Compound; Symmetry; System; Method; Remark; Result
Sn2AgAuCo; P3m1; spins alternating (0001) planes; GGA-PBEsol; -; "density of states within about 0.4 eV of the Fermi energy 0.449 states/eV per atom; maximum spin magnetic moment on a single atom 0.001 μB; ΔE vs. the FM-initialized calculation 6.11 meV per Co atom"
Al3CuCo3Ag; P4mm; -; GGA-PBEsol; -; "density of states within about 0.2 eV of the Fermi energy 0.748 states/eV per atom; spin polarization P close to the Fermi level -54.57 %; maximum spin magnetic moment on a single atom 1.635 μB"
Co4Y3As4; Immm; -; HSE; -; calculated Eg 0.0 eV
tetraarsenic trisulfide; R-3m; -; r²SCAN+D4; doubtful: it includes the strain energy of another functional's geometry; formation energy -0.1 eV per atom
Ag2Mn; C2/m; +1.5% biaxial strain in the (010) plane; GGA-PBEsol; -; "density of states within about 0.2 eV of the Fermi energy 0.583 states/eV per atom; maximum spin magnetic moment on a single atom 3.780 μB; E_strain 1.572 meV/atom; direction-averaged in-plane stress σip (positive for tension) 0.923 GPa"
Fe3CoPt4Ni4; Pmm2; +5.4% shear strain between [001] and [100]; GGA-PBEsol; -; "average nearest-neighbor distance ⟨dNN⟩ 2.502 Å; shortest Pt–X distance (X in the first shell) 2.490 Å; maximum first-shell Pt–neighbour separation r_max 2.730 Å"
In3Cu3Ni4; P2/m; -; HSE; -; calculated Eg 0.0 eV
Co2Ca2N3; C2/m; at 20 GPa; GGA-PBEsol; -; calculated Eg 0.0 eV
Sn2PtS3Se3; P3m1; +0.8% biaxial strain in the (0001) plane; HSE06+D3; -; atomic volume 23 Å³ per atom
AuNiBa6; P-31c; -; GGA-PBEsol; -; formation energy -0.2 eV per atom
La6UO12; R-3; +1.5% biaxial strain in the (0001) plane, other dimensions held; GGA-PBEsol; -; "E_strain 6.789 meV/atom; direction-averaged in-plane stress σip (positive for tension) 4.284 GPa"
ReTa4; I4/m; -; GGA-PBEsol; -; calculated Eg 0.0 eV